PBE+SOC predicts that potassium bromide (KBr) [Fm3̄m] (at the lattice parameters of RbBr) has a mean electron effective mass of 0.40 electron masses. Measurements on unstrained KBr (Fm-3m) find an electron mass of 0.7 m_e (polaron mass, cyclotron resonance).

DFT-PBEsol gives W2CoNi [Pmmm] a lowest optical phonon at the zone centre (negative if imaginary) of 85.32 cm⁻¹, an electron-phonon coupling constant λ of 0.294 and an electrons' mean free path at 300 K of 9.222 nm.